DFT results

- Bi1 Nb2 O10 Ta1 in Amm2, neutral O vacancy (site 3 of 6), 28-atom supercell: DFT-PBE mean outward shift of the defect site's first shell of neighbours 0.026 Å, largest shift of a host atom 2.602 Å